compound  symmetry  case  method  result
hexagonal Hf<sub>5</sub>Ge<sub>3</sub> (hafnium germanide)  P6<sub>3</sub>/mcm, hexagonal  (0001)-plane biaxial strain: -1.5%  DFT (PBEsol)  density of states within about 0.4 eV of the Fermi energy 0.504 states/eV per atom; elastic strain energy 10.13 meV per atom; average of the two in-plane principal stresses (tension taken as positive) -5.815 GPa
trigonal Hf<sub>3</sub>ZrS<sub>5</sub>Te<sub>3</sub>  P3m1, trigonal  (0001)-plane biaxial strain: +0.8%  r2SCAN+D3(BJ)  density of states within about 0.4 eV of the Fermi energy 0.211 states/eV per atom; elastic strain energy 1.118 meV per atom; average of the two in-plane principal stresses (tension taken as positive) 0.947 GPa
BaSrZn6In  P-3m1  P-3m1 order with 100% unlike pairs  vdW-DF3-opt1  density of states within about 0.4 eV of the Fermi energy 0.491 states/eV per atom
Zr4Ni5Pt3Sn4  P-43m  -  DFT-LDA  density of states within about 0.4 eV of the Fermi energy 0.612 states/eV per atom
rhombohedral Ta<sub>3</sub>Y<sub>2</sub>S<sub>6</sub> (tantalum yttrium sulfide)  R32, rhombohedral  with the lattice vectors of Ta<sub>3</sub>In<sub>2</sub>S<sub>6</sub>  AM05  density of states within about 0.4 eV of the Fermi energy 0.564 states/eV per atom
tetragonal MgCdRh<sub>8</sub>Zn<sub>4</sub>Ge<sub>2</sub>  I4/mmm, tetragonal  -  DFT (PBEsol)  density of states within about 0.4 eV of the Fermi energy 0.350 states/eV per atom; Hill-averaged shear modulus G<sub>H</sub> 85.37 GPa; VRH Young's modulus 222.8 GPa; C<sub>11</sub> 284.8 GPa; C<sub>12</sub> 151.1 GPa; C<sub>13</sub> 146.0 GPa
Sc3Ti5N8  R-3m  -  DFT-LDA  density of states within about 0.4 eV of the Fermi energy 0.358 states/eV per atom
orthorhombic CsUAgSe<sub>3</sub> (cesium uranium silver selenide)  Cmcm, orthorhombic  -  DFT (PBEsol)  density of states within about 0.4 eV of the Fermi energy 1.011 states/eV per atom; spin polarisation of the electronic states near the Fermi level 99.09 %; maximum site-projected spin moment 1.932 μ_B
trigonal Sn<sub>5</sub>S<sub>7</sub> (tin sulfide)  P-3m1, trigonal  -  r2SCAN+rVV10  density of states within about 0.4 eV of the Fermi energy 0.351 states/eV per atom
Zr4MoN3  P63/mmc  -  DFT (PBEsol)  density of states within about 0.4 eV of the Fermi energy 0.643 states/eV per atom
tetragonal RuTiTaO<sub>6</sub> (ruthenium titanium tantalum oxide)  P4<sub>2</sub>nm, tetragonal  (001)-plane biaxial strain: -1.5%  BEEF-vdW  density of states within about 0.4 eV of the Fermi energy 0.335 states/eV per atom; spin polarisation of the electronic states near the Fermi level -71.77 %; maximum site-projected spin moment 0.781 μ_B
CmPd3  Pm-3m  +3% uniaxial strain along [110]  DFT (PBEsol)  density of states within about 0.4 eV of the Fermi energy 0.590 states/eV per atom; maximum site-projected spin moment 6.611 μ_B; elastic strain energy 6.718 meV per atom; uniaxial tensile stress (negative in compression) 4.030 GPa
orthorhombic CuCoSnSe<sub>4</sub> (copper cobalt tin selenide)  Imma, orthorhombic  -  DFT (PBEsol)  density of states within about 0.4 eV of the Fermi energy 0.385 states/eV per atom
D024 TiPt3  P63/mmc  +3.38% shear strain between [0001] and [11-20]  r2SCAN meta-GGA  density of states within about 0.4 eV of the Fermi energy 0.499 states/eV per atom; elastic strain energy 5.091 meV per atom; shear stress τ 3.146 GPa
monoclinic RuPd<sub>3</sub>Ir<sub>2</sub>Si<sub>3</sub> (ruthenium palladium iridium silicide)  Cm, monoclinic  -  r2SCAN meta-GGA  density of states within about 0.4 eV of the Fermi energy 0.618 states/eV per atom; relative energy vs. Amm2 ordering 1.158 meV per atom
monoclinic Ti<sub>6</sub>C<sub>3</sub>N<sub>2</sub>  C2/m, monoclinic  -  TPSS  density of states within about 0.4 eV of the Fermi energy 0.357 states/eV per atom
tetragonal Cr-Pd-In compound CrPd<sub>6</sub>In  P4/mmm, tetragonal  uniaxial strain ∥ [100]: +1%  r2SCAN meta-GGA  density of states within about 0.4 eV of the Fermi energy 0.818 states/eV per atom; maximum site-projected spin moment 3.390 μ_B
hexagonal Nb<sub>4</sub>GaC<sub>3</sub> (niobium gallium carbide)  P6<sub>3</sub>/mmc, hexagonal  -  r2SCAN+rVV10  density of states within about 0.4 eV of the Fermi energy 0.303 states/eV per atom
tetragonal Hf-Co-Pd compound Hf<sub>2</sub>CoPd<sub>9</sub>  P4/mmm, tetragonal  -  r2SCAN meta-GGA  density of states within about 0.4 eV of the Fermi energy 0.438 states/eV per atom; spin polarisation of the electronic states near the Fermi level -14.49 %; maximum site-projected spin moment 2.448 μ_B
Ta2OsIr2NiZn2  C222  -  r2SCAN meta-GGA  density of states within about 0.4 eV of the Fermi energy 0.403 states/eV per atom
VSn3Se8  P-3m1  -2.25% biaxial strain in the (0001) plane  r2SCAN+SOC  density of states within about 0.4 eV of the Fermi energy 0.267 states/eV per atom; maximum site-projected spin moment 1.599 μ_B; maximum on-site orbital magnetic moment (absolute value) 0.044 μ_B
monoclinic Zr<sub>2</sub>PtNiSi<sub>4</sub> (zirconium platinum nickel silicide)  Pm, monoclinic  -  revTPSS  density of states within about 0.4 eV of the Fermi energy 0.510 states/eV per atom
tetragonal In<sub>5</sub>AlP<sub>2</sub>As<sub>4</sub>  P4mm, tetragonal  uniaxial strain ∥ [110]: +2%  HSE06 hybrid DFT  density of states within about 0.4 eV of the Fermi energy 0.354 states/eV per atom
Mo3IrPtAl3  P3  P3 order with 58% unlike pairs  r2SCAN+rVV10  density of states within about 0.4 eV of the Fermi energy 0.728 states/eV per atom; relative energy vs. R3 ordering -5.713 meV per atom